Simulation summary

r²SCAN+rVV10 gives BiCa3P (Pm-3m, cubic) a distance to the next valence band of 0.00 eV.
r²SCAN+rVV10 predicts that KSiSe3 (P-1, triclinic) has a distance to the next valence band of 0.22 eV.
r2SCAN meta-GGA predicts that LuAlB2O6 (R-3, rhombohedral) has a distance to the next valence band of 0.00 eV.
r²SCAN+rVV10 predicts that Cd2Cs3Br5Cl2 (I4/mmm, tetragonal) has a distance to the next valence band of 0.00 eV.
r2SCAN meta-GGA predicts that PbBa2As2O6 (R-3m, rhombohedral) has a distance to the next valence band of 0.23 eV.
r2SCAN meta-GGA gives langasite-type Ga5La3GeO14 a distance to the next valence band of 0.00 eV.
r²SCAN+rVV10 gives Ag2RbCl3 (Immm, orthorhombic) a distance to the next valence band of 0.56 eV.
r²SCAN+rVV10 gives C16H9ClO4 (P-1) a distance to the next valence band of 0.09 eV.
r2SCAN meta-GGA predicts that ZnRb4F6 (R-3c, rhombohedral) has a distance to the next valence band of 0.00 eV.
r2SCAN meta-GGA gives BeZn3S4 (P-43m, cubic) a distance to the next valence band of 0.00 eV.
r2SCAN meta-GGA gives monoclinic Sr2SiO4 a distance to the next valence band of 0.00 eV.
r2SCAN meta-GGA predicts that BeAg2GeSe4 (I-4, tetragonal) has a distance to the next valence band of 0.23 eV.
r²SCAN+rVV10 gives SrBaPBr (R3m, rhombohedral) a distance to the next valence band of 0.00 eV.
r2SCAN meta-GGA predicts that W2Ag2O7 (P-1, triclinic) has a distance to the next valence band of 0.15 eV.
r2SCAN meta-GGA predicts that ZrNa2S3 (C2/m, monoclinic) has a distance to the next valence band of 0.00 eV.
r2SCAN meta-GGA predicts that AuBiO2 (C2/m, monoclinic) has a distance to the next valence band of 0.06 eV.
r2SCAN meta-GGA predicts that double perovskite TaGaSr2O6 (Fm-3m, cubic) has a distance to the next valence band of 0.00 eV.
r2SCAN meta-GGA predicts that CaGe4O9 (C2) has a distance to the next valence band of 0.02 eV.
r2SCAN meta-GGA gives MoNa4O5 (I4, tetragonal) a distance to the next valence band of 0.61 eV.
r²SCAN+rVV10 gives FrBCl4 (Pmn2_1, orthorhombic) a distance to the next valence band of 0.00 eV.
r²SCAN+rVV10 predicts that PbCa3Br6Cl2 (C2/m, monoclinic) has a distance to the next valence band of 0.55 eV.
r²SCAN+rVV10 gives Cs2LiCl3 (C2/c) a distance to the next valence band of 0.00 eV.
r2SCAN meta-GGA predicts that TlPbVO5 (C2/c) has a distance to the next valence band of 0.16 eV.
r2SCAN meta-GGA predicts that hexagonal K2SiF6 has a distance to the next valence band of 0.00 eV.